Computed values

W replacing Si in 3C-CSi (#216) (q = +2, n_def = 1 × 10²⁰ cm⁻³, no scattering by free carriers) was studied in PBEsol (partly with r2SCAN force constants) + T-matrix and Boltzmann transport (remark: the same calculation in r2SCAN missed its lab check on dopants that give free carriers; the defect's scattering is probably a little low; from a small supercell, whose images affect the defect strongly), where its 200 K lattice thermal conductivity equals 174 W m-1 K-1, its 400 K lattice thermal conductivity equals 121 W m-1 K-1 and its 600 K lattice thermal conductivity equals 92.9 W m-1 K-1.
Zn on Al's site in zinc-blende AlAs (F-43m) (charge -1, no free-carrier scattering, 1e20 defects/cm³) was studied in HSE06 (partly with r2SCAN force constants) + T-matrix and Boltzmann transport (remark: the same calculation in r2SCAN missed its lab check on dopants that give free carriers; the defect's scattering is probably a little low), where its 200 K lattice thermal conductivity equals 69.8 W m-1 K-1, its 400 K lattice thermal conductivity equals 38.4 W m-1 K-1 and its 600 K lattice thermal conductivity equals 26.7 W m-1 K-1.
Within HSE06 (partly with r2SCAN force constants) + T-matrix and Boltzmann transport, P replacing O in GaInO4Zn (#160) (1 × 10²⁰ cm⁻³ defects of charge -1 on oxygen sites surrounded by 3 Ga and 1 Zn, ordered structural model, phonon scattering by carriers ignored, mean over crystal directions) (remark: the same calculation in r2SCAN missed its lab check on dopants that give free carriers; the defect's scattering is probably a little low; the real, disordered material conducts heat much less well) is found to have a 200 K lattice thermal conductivity of 25.4 W m-1 K-1, a 400 K lattice thermal conductivity of 12.7 W m-1 K-1 and a 600 K lattice thermal conductivity of 8.67 W m-1 K-1.
Mg on Zr's site in monoclinic ZrO2 (P21/c) (charge -2, no free-carrier scattering, 1e20 defects/cm³, averaged over directions) was studied in PBEsol (partly with r2SCAN force constants) + T-matrix and Boltzmann transport (remark: the same calculation in r2SCAN missed its lab check on dopants that give free carriers; the defect's scattering is probably a little low; the host's anharmonic force constants fit less well than usual), where its 200 K lattice thermal conductivity equals 13.6 W m-1 K-1, its 400 K lattice thermal conductivity equals 7.11 W m-1 K-1 and its 600 K lattice thermal conductivity equals 5.05 W m-1 K-1.
Fe on In's site in zinc-blende InAs (F-43m) (neutral, 5 unpaired electrons, 1e20 defects/cm³) was studied in HSE06 (partly with r2SCAN force constants) + T-matrix and Boltzmann transport (remark: the same calculation in r2SCAN missed its lab check; leaves out scattering by the defect's spin or reorientation), where its 200 K lattice thermal conductivity equals 30.5 W m-1 K-1, its 400 K lattice thermal conductivity equals 15.6 W m-1 K-1 and its 600 K lattice thermal conductivity equals 10.0 W m-1 K-1.
C replacing Al in α-Al2O3 (direction-averaged, neutral charge state, spin S = 1/2, off-site carbon, concentration 1x10^20 cm^-3) was studied in HSE06 (partly with r2SCAN force constants) + T-matrix and Boltzmann transport (remark: the same calculation in r2SCAN missed its lab check; leaves out scattering by the defect's spin or reorientation), where its 200 K lattice thermal conductivity equals 55.0 W m-1 K-1, its 400 K lattice thermal conductivity equals 22.6 W m-1 K-1 and its 600 K lattice thermal conductivity equals 15.0 W m-1 K-1.
O replacing P in GaP (q = +1, n_def = 1 × 10²⁰ cm⁻³, no scattering by free carriers) was studied in PBEsol (partly with r2SCAN force constants) + T-matrix and Boltzmann transport (remark: the same calculation in r2SCAN missed its lab check on dopants that give free carriers; the defect's scattering is probably a little low; rough, as an atom is too loosely held to be harmonic), where its 200 K lattice thermal conductivity equals 39.1 W m-1 K-1, its 400 K lattice thermal conductivity equals 24.4 W m-1 K-1 and its 600 K lattice thermal conductivity equals 17.9 W m-1 K-1.
Be replacing Mg in MgO (1×10²⁰ cm⁻³ neutral defects, Be displaced from the lattice site after relaxation) was studied in HSE06 (partly with r2SCAN force constants) + T-matrix and Boltzmann transport (remark: the same calculation in r2SCAN missed its lab check), where its 200 K lattice thermal conductivity equals 68.0 W m-1 K-1, its 400 K lattice thermal conductivity equals 33.4 W m-1 K-1 and its 600 K lattice thermal conductivity equals 21.8 W m-1 K-1.
Within PBEsol (partly with r2SCAN force constants) + T-matrix and Boltzmann transport, P on Hf's site in monoclinic HfO2 (P21/c) (charge -1, P relaxed off the site, no free-carrier scattering, 1e20 defects/cm³, averaged over directions) (remark: the same calculation in r2SCAN missed its lab check on dopants that give free carriers; the defect's scattering is probably a little low; the host's anharmonic force constants fit less well than usual) is found to have a 200 K lattice thermal conductivity of 16.7 W m-1 K-1, a 400 K lattice thermal conductivity of 8.44 W m-1 K-1 and a 600 K lattice thermal conductivity of 5.86 W m-1 K-1.
As replacing Al in AlN (off-centre As configuration, q = -2, n_def = 1 × 10^20 cm^-3, phonon–electron scattering omitted, directional avg.) was studied in HSE06 (partly with r2SCAN force constants) + T-matrix and Boltzmann transport (remark: the same calculation in r2SCAN missed its lab check on dopants that give free carriers; the defect's scattering is probably a little low; from a small supercell, whose images affect the defect strongly), where its 200 K lattice thermal conductivity equals 123 W m-1 K-1, its 400 K lattice thermal conductivity equals 76.8 W m-1 K-1 and its 600 K lattice thermal conductivity equals 59.0 W m-1 K-1.
Within HSE06 (partly with r2SCAN force constants) + T-matrix and Boltzmann transport, an interstitial Li atom in Ge (q = +1, n_def = 1 × 10²⁰ cm⁻³, no scattering by free carriers) (remark: the same calculation in r2SCAN missed its lab check on dopants that give free carriers) is found to have a 200 K lattice thermal conductivity of 91.6 W m-1 K-1, a 400 K lattice thermal conductivity of 44.4 W m-1 K-1 and a 600 K lattice thermal conductivity of 29.0 W m-1 K-1.
As replacing N in GaN (defect charge q = 0, n_def = 1 × 10^20 cm^-3, orientation-averaged) was studied in r2SCAN + T-matrix and Boltzmann transport (remark: this method missed its lab check), where its 200 K lattice thermal conductivity equals 184 W m-1 K-1, its 400 K lattice thermal conductivity equals 98.6 W m-1 K-1 and its 600 K lattice thermal conductivity equals 70.1 W m-1 K-1.
An interstitial Al atom in cubic BP (q = +3, n_def = 1 × 10²⁰ cm⁻³, no scattering by free carriers) was studied in r2SCAN + T-matrix and Boltzmann transport (remark: this method missed its lab check on dopants that give free carriers), where its 200 K lattice thermal conductivity equals 403 W m-1 K-1, its 400 K lattice thermal conductivity equals 180 W m-1 K-1 and its 600 K lattice thermal conductivity equals 124 W m-1 K-1.
As measured, InP (F-43m) has a thermal conductivity of 0.7 W/(cm K), or 70 W/(m K) (zincblende, 300 K). Within HSE06 (partly with r2SCAN force constants) + Boltzmann transport (3- and 4-phonon and isotope scattering), InP (remark: only informally compared with measurements) is found to have a 200 K lattice thermal conductivity of 126 W m-1 K-1, a 300 K lattice thermal conductivity of 71.7 W m-1 K-1, a 400 K lattice thermal conductivity of 47.3 W m-1 K-1 and a 600 K lattice thermal conductivity of 26.9 W m-1 K-1.
Interstitial Cu in wurtzite ZnO (P63mc) (charge +1, no free-carrier scattering, 1e20 defects/cm³, averaged over directions) was studied in HSE06 (partly with r2SCAN force constants) + T-matrix and Boltzmann transport (remark: the same calculation in r2SCAN missed its lab check on dopants that give free carriers; the defect's scattering is probably a little low), where its 200 K lattice thermal conductivity equals 48.3 W m-1 K-1, its 400 K lattice thermal conductivity equals 24.8 W m-1 K-1 and its 600 K lattice thermal conductivity equals 16.6 W m-1 K-1.
As replacing O in α-Ga2O3 (#167) (q = -1, defect density 1×10²⁰ cm⁻³, without phonon-carrier scattering, orientational average) was studied in PBEsol (partly with r2SCAN force constants) + T-matrix and Boltzmann transport (remark: the same calculation in r2SCAN missed its lab check on dopants that give free carriers; the defect's scattering is probably a little low), where its 200 K lattice thermal conductivity equals 15.5 W m-1 K-1, its 400 K lattice thermal conductivity equals 8.34 W m-1 K-1 and its 600 K lattice thermal conductivity equals 5.92 W m-1 K-1.
Within HSE06 (partly with r2SCAN force constants) + T-matrix and Boltzmann transport, a substitutional In atom in diamond (C) (q = -1, n_def = 1 × 10²⁰ cm⁻³, no scattering by free carriers) (remark: the same calculation in r2SCAN missed its lab check on dopants that give free carriers; from a small supercell, whose images affect the defect strongly) is found to have a 200 K lattice thermal conductivity of 693 W m-1 K-1, a 400 K lattice thermal conductivity of 474 W m-1 K-1 and a 600 K lattice thermal conductivity of 432 W m-1 K-1.
Within PBEsol (partly with r2SCAN force constants) + T-matrix and Boltzmann transport, Cr replacing In in c-In2O3 (C2-symmetric In site, charge +1, 2 unpaired electrons, no free-carrier scattering, 1e20 defects/cm³) (remark: the same calculation in r2SCAN missed its lab check on dopants that give free carriers; the defect's scattering is probably a little low; leaves out scattering by the defect's spin or reorientation) is found to have a 200 K lattice thermal conductivity of 19.7 W m-1 K-1, a 400 K lattice thermal conductivity of 8.75 W m-1 K-1 and a 600 K lattice thermal conductivity of 5.88 W m-1 K-1.